First-principles data

freestanding Hf0.5Zr0.5O2 membrane with (100) faces and 8 cation layers, derived from the tetragonal P42/nmc polymorph, 3 NH-for-O substitution(s) per 37 Å² surface cell on each side, layer-by-layer Hf/Zr ordering, indices of the 3.6 × 3.6 × 5.2 Å bulk cell by r2SCAN+rVV10 (remark: the same calculation in HSE06 missed its lab check; it may have no barrier to the lower form; sensitive to the arrangement of H; only metastable; the k-mesh can miss a band edge) → ionization energy from the bulk VBM averaged over both surfaces 5.49 eV